First-principles data

compound & space group & method & net magnetic moment [μB/atom] \\
\hline
CsScW2O8 & P-3m1, No. 164 & DFT-r2SCAN & 0.00 \\